Simulation summary

When the reaction O-H* + Hf(MeCp)2Me(OMe) → O-Hf(MeCp)2(OMe)* + CH4 (Hf(MeCp)2Me(OMe) = methoxo(methyl)bis(methylcyclopentadienyl)hafnium) at a full inhibitor layer of acetylacetone (enol) (bound by Hacac + OH* → C5H7O2* + H2O; 3.3 per nm²) on amorphous HfO2 with 6.7 OH/nm² (A = 1.19 nm² per cell) is calculated with optB88-vdW//r²SCAN+rVV10 (remark: not checked against measurements; a higher saddle may lie on the way; a spectator ligand has slipped on or left its metal; a surface atom is drawn up, over an unknown barrier; an unconfirmed saddle; one patch of a glass that a learned potential made), the transition-state energy relative to the separated reactants is 1.63 eV, the activation energy from the adsorbed state is 2.64 eV and the inhibitor-induced shift in transition-state energy (inhibited minus uninhibited surface, each at its best site) is 2.28 eV.

When a substitutional Sn atom paired with a substitutional S atom in Si-I (charge 0, atom: Sn with 3 Si at 2.53 Å and 1 S at 2.63 Å, part of the defect) is calculated with r²SCAN ΔSCF (remark: such values missed their lab check, which had only other elements; one k-point can split like atoms by about 0.3 eV), the Sn 3d core-level shift with respect to Sn_Si in the 0 charge state is 0.44 eV, the Sn 3d BE shift due to initial-state effects, relative to the Sn-on-Si defect at q = 0 is 0.67 eV and the final-state component of the Sn 3d CLS (vs. Sn_Si with q = 0) is -0.23 eV.

When 4-methylamino-3-penten-2-one adsorbed on α-cristobalite SiO2(101) with 4.9 single silanols per nm² (coverage 0.61 per nm², intact) is calculated with r²SCAN+rVV10, the deformation energy of the substrate is 0.37 eV, the deformation energy of the adsorbate is 0.07 eV, the ΔE_int of the deformed adsorbate and slab is -1.69 eV and the nonlocal vdW term of the adsorption energy is -0.40 eV.

We ran r²SCAN + SOC + Boltzmann transport with a constant mean free path on SnNb3S6 (P63/mcm) (r2SCAN lattice parameters and atomic positions) (remark: the same calculation in r2SCAN missed its lab check; so anisotropic that a polycrystal's value can lie far from the mean; numerically unsure, as it hardly conducts in one direction) and found that its weak-field ordinary Hall coefficient at 295 K with the magnetic field along the a axis is 16.2 ×10⁻¹⁰ m³/C, its ordinary Hall coefficient R0 in the low-field limit (T = 295 K, H ∥ c, negative for electrons) is 15.9 ×10⁻¹⁰ m³/C and its orientationally averaged weak-field ordinary Hall coefficient at 295 K is 16.1 ×10⁻¹⁰ m³/C.

When the reaction MoO2Cl2 → MoO2Cl* + Cl* at a full inhibitor layer of chlorotrimethylsilane (bound by SiMe3Cl → SiC3H9* + Cl*; 2.0 per nm²) on clean (110) facet of Mo (supercell area 1.54 nm², p_gas = 10 Pa) is calculated with transition-state theory on rev-vdW-DF2//r²SCAN+rVV10 (remark: not checked against measurements; an unconfirmed saddle; the inhibitors move aside, over an unknown barrier; the product can fall back, so it assumes a further step that takes 1 s; with estimated vibrations), the log10(net TOF / s⁻¹) at 250 °C, without competing reactions is 2.3, the log10(net TOF / s⁻¹) at 400 °C, without competing reactions is 1.8 and the log10(net TOF / s⁻¹) at 550 °C, without competing reactions is 1.5.

When the gas-phase reaction LaPh3 → LaPh2 + Ph is calculated with PBE0-D3(BJ), the La-C bond length to the leaving ligand in the reactant is 2.446 Å, the total Wiberg-Mayer bond order to the dissociating ligand is 0.78, the relaxed bond force constant k_relaxed for the bond that dissociates is 140 N/m, the Bader charge of the leaving ligand in the reactant is -0.64 e and the bond snapping energy (electronic, unrelaxed fragments) is 342 kJ mol⁻¹.

We ran r2SCAN on interstitial B at the metastable form of the coincidence interface of Si-terminated NiSi2(111) with O-terminated α-quartz SiO2(0001) (1 solute per 0.88 nm², 7:4 surface unit cell match, twist angle 19.1°, SiO2 strain 2.4% and 2.4%) (remark: not checked against measurements; an idealized interface, with no sites tried inside the SiO2; the partner has distorted; the clean interface may be only metastable) and found that its interstitial segregation energy from bulk NiSi2 at the lowest-energy segregation site (negative if exothermic) is -3.41 eV.

When the dissociation of SiClN(C(CH3)(NCH3))(CH3)* into SiN(C(CH3)(NCH3))(CH3)* and Cl* on Co/Si-terminated CoSi(100) is calculated with rev-vdW-DF2 (remark: this method missed its lab check), the activation energy from the adsorbed reactant is 0.26 eV.

When the entrance complex for the MoCl3 + SiH3Cl abstraction channel of the gas-phase MoCl4 + SiH3 reaction (total spin 3/2) is calculated with PW6B95-D3(BJ)//ωB97X-D3(BJ) (remark: not checked against measurements), the 298 K enthalpy referenced to the isolated reactants is -62.5 kJ mol⁻¹.

When an O vacancy near the interface of amorphous Al2O3 on amorphous InGa3Zn2O8 (1.3 Å into the amorphous Al2O3 from interface 2, total charge +2, reaction: H in the O vacancy + H on a nearby anion → the vacancy + H2) is calculated with HSE06 (remark: one path at one site in one model; the reactants have a lower arrangement; not checked against measurements), the Ea,fwd is 0.84 eV and the reaction energy ΔEr (EFS − EIS) is 0.41 eV.

When Cl2 on AlN(0001) with the top Al atoms 75% NH2- and 25% NH3-covered (molecular adsorption, coverage 1.00 nm⁻²) is calculated with rev-vdW-DF2//r²SCAN+rVV10 (remark: not checked against measurements; the slab has an unscreened polarization field), the Ead (negative values indicate attraction to the surface) is -0.60 eV.

We ran DLPNO-CCSD(T)/CBS//B3LYP-D4 plus ωB97M-V/SMD solvation with no outer waters on the exchange equilibrium [Sn(OH)6]^2- + H3PO4 <=> [Sn(HPO4)(OH)4(H2O)]^2- + H2O in aqueous medium (ligand, in any protonation state: phosphate) (remark: not checked against measurements, and ωB97M-V/SMD's mean absolute error on binding constants is 8.1 log units) and found that its log10(Keq) at T = 25 °C is 17.6.